Calculated properties

Crystal	Case	Theory	Remark	Result
Cl at the Σ5 (210)/[001] symmetric tilt GB in body-centred cubic Mo	A = 0.89 nm² per solute	r²SCAN	only its sign was checked against measurements	solute-induced change in the work of separation per solute atom in the Rice-Wang model, solute staying where cleavage leaves it (negative = embrittling) -3.87 eV; change in work of separation per unit area (solute left in its as-cleaved position) -0.70 J m⁻²
Cu-doped (20-21)[1-210] symmetric tilt GB in hcp Ru	A = 0.72 nm² per solute	RPBE	only its sign in r2SCAN was checked against measurements	solute-induced change in the work of separation per solute atom in the Rice-Wang model, solute staying where cleavage leaves it (negative = embrittling) -0.55 eV
Ti at the Σ13 (510)[001] symmetric tilt grain boundary in fcc Cu	A = 0.98 nm² per solute	GGA-PBEsol	only its sign in r2SCAN was checked against measurements	change in ideal work of separation per segregant atom, Rice-Wang thermodynamic model, segregant at its most favourable site on either fracture surface (negative if embrittling) 0.58 eV